Crystal	Symmetry	Case	Functional	Remark	Result	measured
B1 lead selenide (001)	-	15.3 Å thick layer	HSE06@PBE	-	theoretical direct gap E$_g$,dir 0.987 eV	bulk PbSe (rocksalt, Fm-3m): smallest direct gap 0.29 eV (300 K)
orthorhombic NbTaHfC$_3$ (010)	Imm2	9.0 Å thick layer	DFT (PBE)	doubtful: it includes the strain energy of another functional's geometry	surface energy 1.46 J/m2	-